Task: estimate the r2SCAN on HSE06 geometries result for a substitutional S impurity at the O site in InGaZnO₄ (IGZO) (P2/m) (Ga and Zn ordered in rows, charge +3, spin 1/2, on the O site with 3 In and 1 Zn at a mean 2.12 Å, about C1 symmetry) (remark: this charge is never the stable one).
Answer: net spin on all the Ga atoms 0.00 electrons, net spin on all the In atoms 0.01 electrons, net spin on all the O atoms 0.48 electrons, net spin on all the S atoms 0.47 electrons and net spin on all the Zn atoms 0.04 electrons

Task: estimate the r2SCAN on HSE06 geometries result for an O interstitial complexed with an O interstitial in monoclinic gallium(III) oxide (charge -1, spin 1/2, about Ci symmetry) (remark: this charge is never the stable one).
Answer: net spin on all the Ga atoms 0.00 electrons and net spin on all the O atoms 1.00 electrons

Task: estimate the DD-PBE0 on HSE06 geometries result for an interstitial H atom complexed with a N interstitial in wurtzite gallium nitride (P6₃mc) (charge +1, spin 1/2, about C1 symmetry).
Answer: net spin on all the Ga atoms 0.05 electrons, net spin on all the H atoms 0.01 electrons and net spin on all the N atoms 0.94 electrons